Calculated properties

Task: estimate the HSE06 result for the (0 0 1) facet of orthorhombic SiSn (space group Fmmm) (16.4 Å thick hydrogen-passivated film).
Answer: electron affinity 3.9 eV

Q: What does r2SCAN give for a neutral Pd vacancy (site 1 of 4) in tetragonal HfPd9Sn2 (space group P4/mmm) (24-atom supercell)?
A: The mean outward shift of the defect site's first shell of neighbours is -0.037 Å and the largest shift of a host atom is 0.058 Å.